First-principles data

With PBEsol (partly with r²SCAN force constants) + T-matrix and Boltzmann transport, we obtain for a sodium interstitial in 4H-silicon carbide [P6_3mc, No. 186] (4H structure, charge state +1, defect density 1e20 cm^-3, 300 K, BTE-RTA, electron-phonon scattering not included) (remark: the same calculation in r2SCAN missed its lab check on dopants that give free carriers; the defect's scattering is probably a little low; from a small supercell, whose images affect the defect strongly) a frequency below which phonons carry 50% of the heat of 3.9 THz and a MFP below which phonons contribute 50% of the lattice thermal conductivity of 1000 nm.